DFT results

amorphous In-Ga-Zn oxide (In:Ga:Zn = 1:3:6), Zn atom (bonded to 4 O; 3.60 Å from the defect) at an O vacancy (charge 0; the missing O was bonded to 2 Ga and 1 Zn; nearest metals Ga at 1.0 Å, Ga at 2.0 Å, Zn at 2.4 Å, Zn at 3.1 Å and Zn at 3.6 Å) by LAK on r²SCAN geometries (remark: such values missed their lab check; a learned potential made the glass; the sign means little, as η is near 1) → C_Q(⁶⁷Zn) 16.6 MHz
amorphous InGaZnO4 generated with a cooling rate of 3 K/ps, Zn atom (bonded to 4 O; 2.49 Å from the defect) at an O vacancy holding two H (charge +2; as one H on metal and a hydroxyl; the missing O was bonded to 2 In and 2 Zn; nearest metals In at 2.1 Å, In at 2.1 Å, Zn at 2.2 Å, Zn at 2.5 Å and Ga at 3.4 Å) by LAK on r²SCAN geometries (remark: such values missed their lab check; a learned potential made the glass) → C_Q(⁶⁷Zn) 49.6 MHz
amorphous oxide with a metal composition of In:Ga:Zn = 1:1:4, Zn atom (bonded to 4 O; 3.69 Å from the defect) at interstitial H (charge -1; as a hydroxyl; nearest metals Zn at 2.3 Å, Zn at 2.5 Å, Zn at 2.5 Å, Zn at 2.6 Å and Zn at 2.9 Å) by r2SCAN meta-GGA (remark: such values missed their lab check; a learned potential made the glass; metals trap two of the electrons, and in HSE06 such forms are almost never as stable as charge +1; includes a lasting rearrangement of the glass) → C_Q(⁶⁷Zn) 7.9 MHz, EFG asymmetry parameter η 0.71
amorphous oxide of In and Zn in the atomic ratio 1:5, Zn atom (bonded to 4 O; 3.47 Å from the defect) at an O vacancy holding one H (charge +1; as H on metal; the missing O was bonded to 1 In and 3 Zn; nearest metals Zn at 2.1 Å, Zn at 2.2 Å, Zn at 2.4 Å, In at 2.4 Å and Zn at 3.1 Å) by r2SCAN meta-GGA (remark: such values missed their lab check; a learned potential made the glass) → C_Q(⁶⁷Zn) -14.2 MHz, EFG asymmetry parameter η 0.28
amorphous oxide with a metal composition of In:Ga:Zn = 3:1:1, Zn atom (bonded to 4 O; 3.91 Å from the defect) at interstitial H (charge -1; as H on metal; nearest metals Zn at 1.6 Å, In at 2.3 Å, In at 2.6 Å, Zn at 3.7 Å and Ga at 3.7 Å) by LAK on r²SCAN geometries (remark: such values missed their lab check; a learned potential made the glass; usually not the lowest form at this charge; includes a lasting rearrangement of the glass) → C_Q(⁶⁷Zn) 31.1 MHz
amorphous oxide of In and Zn in the atomic ratio 1:3, Zn atom (bonded to 4 O at 1.94 to 2.19 Å), defect-free, quenched sample 5 by HSE06 on r²SCAN geometries (remark: such values missed their lab check; a learned potential made the glass) → C_Q(⁶⁷Zn) 36.7 MHz
amorphous oxide of Ga and Zn in the atomic ratio 1:1, Zn atom (bonded to 4 O; 2.28 Å from the defect) at interstitial H (charge -1; as a hydroxyl; nearest metals Zn at 2.3 Å, Zn at 2.5 Å, Zn at 2.6 Å, Zn at 2.6 Å and Ga at 2.8 Å) by LAK on r²SCAN geometries (remark: such values missed their lab check; a learned potential made the glass; metals trap two of the electrons) → C_Q(⁶⁷Zn) -18.1 MHz
amorphous oxide with a metal composition of In:Ga:Zn = 1:3:2, Zn atom (bonded to 4 O; to 5 O without the defect; 2.74 Å from the defect) at interstitial H (charge -1; as a hydroxyl; nearest metals Ga at 2.3 Å, Zn at 2.4 Å, Zn at 2.7 Å, In at 2.8 Å and Ga at 2.8 Å) by r2SCAN meta-GGA (remark: such values missed their lab check; a learned potential made the glass; metals trap two of the electrons, and in HSE06 such forms are almost never as stable as charge +1; includes a lasting rearrangement of the glass) → C_Q(⁶⁷Zn) 19.2 MHz, EFG asymmetry parameter η 0.85
amorphous oxide with a metal composition of In:Ga:Zn = 2:1:2, Zn atom (bonded to 5 O; to 4 O without the defect; 3.03 Å from the defect) at an O vacancy with one H 3.5 Å away (charge -1; as H on metal; the missing O was bonded to 2 In and 1 Zn; the metals nearest to the vacant site are In at 1.6 Å, Zn at 1.7 Å, Zn at 1.8 Å, In at 3.6 Å and Zn at 4.0 Å) by HSE06 on r²SCAN geometries (remark: such values missed their lab check; a learned potential made the glass; metals trap two of the electrons, and in HSE06 such forms are almost never as stable as charge +1) → C_Q(⁶⁷Zn) 13.1 MHz
amorphous In-Ga-Zn oxide (In:Ga:Zn = 3:2:1), Zn atom (bonded to 4 O; 3.93 Å from the defect) at interstitial H (charge +1; as a hydroxyl; nearest metals Ga at 2.3 Å, Zn at 2.5 Å, Ga at 2.7 Å, In at 2.7 Å and Ga at 3.0 Å) by LAK on r²SCAN geometries (remark: such values missed their lab check; a learned potential made the glass; the sign means little, as η is near 1) → C_Q(⁶⁷Zn) -20.1 MHz
amorphous oxide of In and Zn in the atomic ratio 5:1, Zn atom (bonded to 4 O at 1.89 to 2.07 Å), defect-free, quenched sample 4 by HSE06 on r²SCAN geometries (remark: such values missed their lab check; a learned potential made the glass) → C_Q(⁶⁷Zn) -24.9 MHz
amorphous Ga-Zn oxide (Ga:Zn = 2:1), Zn atom (bonded to 4 O at 1.90 to 2.15 Å), defect-free, quenched sample 3 by HSE06 on r²SCAN geometries (remark: such values missed their lab check; a learned potential made the glass; the sign means little, as η is near 1) → C_Q(⁶⁷Zn) 21.2 MHz
amorphous oxide of Ga and Zn in the atomic ratio 1:2, Zn atom (bonded to 4 O at 1.92 to 2.22 Å), defect-free, quenched sample 6 by HSE06 on r²SCAN geometries (remark: such values missed their lab check; a learned potential made the glass) → C_Q(⁶⁷Zn) 26.7 MHz
amorphous oxide with a metal composition of In:Ga:Zn = 4:1:1, Zn atom (with a share of the trapped electrons; neighbours O at 1.93, 1.94 and 2.15 Å; nearest metal In at 2.64 Å; 1.76 Å from the defect) at an O vacancy with one H 3.6 Å away (charge -1; as H on metal; the missing O was bonded to 2 In, 1 Ga and 1 Zn; the metals nearest to the vacant site are Zn at 1.8 Å, In at 1.8 Å, Zn at 2.5 Å, In at 2.7 Å and In at 3.5 Å) by HSE06 on r²SCAN geometries (remark: such values missed their lab check; a learned potential made the glass; it may ionize in a larger cell; metals trap two of the electrons, and in HSE06 such forms are almost never as stable as charge +1) → C_Q(⁶⁷Zn) 24.6 MHz, EFG asymmetry parameter η 0.32
amorphous oxide of In and Zn in the atomic ratio 1:2, Zn atom (bonded to 4 O; 3.44 Å from the defect) at an O vacancy with one H 2.9 Å away (charge -1; as H on metal; the missing O was bonded to 4 Zn; the metals nearest to the vacant site are Zn at 1.5 Å, Zn at 1.6 Å, Zn at 1.8 Å, Zn at 2.3 Å and Zn at 3.2 Å) by r2SCAN meta-GGA (remark: such values missed their lab check; a learned potential made the glass; it may ionize in a larger cell; metals trap two of the electrons, and in HSE06 such forms are almost never as stable as charge +1) → C_Q(⁶⁷Zn) -6.2 MHz, EFG asymmetry parameter η 0.73
amorphous oxide with a metal composition of In:Ga:Zn = 2:1:3, Zn atom (bonded to 4 O at 1.86 to 2.06 Å), defect-free, quenched sample 6 by HSE06 on r²SCAN geometries (remark: such values missed their lab check; a learned potential made the glass) → C_Q(⁶⁷Zn) -22.7 MHz
amorphous oxide with a metal composition of In:Ga:Zn = 1:1:2, Zn atom (bonded to 4 O at 1.98 to 2.02 Å), defect-free, quenched sample 8 by r2SCAN meta-GGA (remark: such values missed their lab check; a learned potential made the glass) → C_Q(⁶⁷Zn) -11.4 MHz, EFG asymmetry parameter η 0.44
amorphous In-Ga-Zn oxide (In:Ga:Zn = 10:1:1), Zn atom (bonded to 4 O; 3.83 Å from the defect) at interstitial H (charge -1; as H on metal; nearest metals In at 1.9 Å, In at 2.0 Å, Zn at 2.5 Å, In at 3.0 Å and In at 3.6 Å) by HSE06 on r²SCAN geometries (remark: such values missed their lab check; a learned potential made the glass; usually not the lowest form at this charge) → C_Q(⁶⁷Zn) 19.8 MHz
amorphous oxide of In and Zn in the atomic ratio 2:1, Zn atom (bonded to 4 O; 3.57 Å from the defect) at an O vacancy holding one H (charge +1; as H on metal; the missing O was bonded to 4 In and 1 Zn; nearest metals Zn at 2.1 Å, In at 2.3 Å, In at 2.3 Å, In at 2.5 Å and In at 2.7 Å) by LAK on r²SCAN geometries (remark: such values missed their lab check; a learned potential made the glass) → C_Q(⁶⁷Zn) -25.9 MHz
amorphous oxide of In and Zn in the atomic ratio 1:1, Zn atom (bonded to 4 O; 2.87 Å from the defect) at interstitial H (charge -1; as H on metal; nearest metals Zn at 1.7 Å, In at 1.9 Å, Zn at 2.9 Å, Zn at 3.3 Å and Zn at 3.4 Å) by r2SCAN meta-GGA (remark: such values missed their lab check; a learned potential made the glass; usually not the lowest form at this charge; includes a lasting rearrangement of the glass) → C_Q(⁶⁷Zn) -19.1 MHz, EFG asymmetry parameter η 0.37
amorphous oxide with a metal composition of In:Ga:Zn = 2:1:1, Zn atom (bonded to 4 O at 1.95 to 2.05 Å), defect-free, quenched sample 8 by HSE06 on r²SCAN geometries (remark: such values missed their lab check; a learned potential made the glass) → C_Q(⁶⁷Zn) 22.2 MHz
amorphous oxide of Ga and Zn in the atomic ratio 1:5, Zn atom (bonded to 4 O at 1.90 to 2.03 Å) (the lower in coupling of 2 such), defect-free, quenched sample 4 by HSE06 on r²SCAN geometries (remark: such values missed their lab check; a learned potential made the glass; the sign means little, as η is near 1) → C_Q(⁶⁷Zn) -22.9 MHz
amorphous oxide with a metal composition of In:Ga:Zn = 2:3:1, Zn atom (bonded to 4 O; 3.74 Å from the defect) at an O vacancy with one H 2.5 Å away (charge -1; as H on metal; the missing O was bonded to 2 Ga and 1 Zn; the metals nearest to the vacant site are Ga at 1.4 Å, Zn at 1.6 Å, Ga at 2.9 Å, Ga at 3.4 Å and Zn at 3.4 Å) by r2SCAN meta-GGA (remark: such values missed their lab check; a learned potential made the glass; metals trap two of the electrons, and in HSE06 such forms are almost never as stable as charge +1) → C_Q(⁶⁷Zn) 30.7 MHz, EFG asymmetry parameter η 0.45
amorphous oxide with a metal composition of In:Ga:Zn = 5:1:6, Zn atom (bonded to 4 O; 3.61 Å from the defect) at interstitial H (charge -1; as H on metal; nearest metals Zn at 1.7 Å, In at 1.9 Å, Zn at 2.2 Å, Zn at 3.3 Å and In at 3.5 Å) by r2SCAN meta-GGA (remark: such values missed their lab check; a learned potential made the glass; usually not the lowest form at this charge) → C_Q(⁶⁷Zn) 20.8 MHz, EFG asymmetry parameter η 0.36